Simulation summary

Formula  Case  Method  Remark  Shortest Sb-N bond distance [Å]  Distance from Sb to its farthest bonded N neighbor [Å]  Bond length between adsorbate Sb and surface Si [Å]  Perpendicular height above the outermost heavy atom of the adsorbate-free substrate [Å]
(2×1)-reconstructed Si(100) surface with each dimer atom capped by one H  Sb atom (in C4H12N2Sb; bonded to 2 N, and to Si of the surface) of the adsorbed product of the step Si-H* + Sb(NMe2)3 → Si-Sb(NMe2)2* + HNMe2, coverage 0.85 per nm²  r2SCAN+rVV10  the product may have lower forms  2.04  2.05  2.61  2.1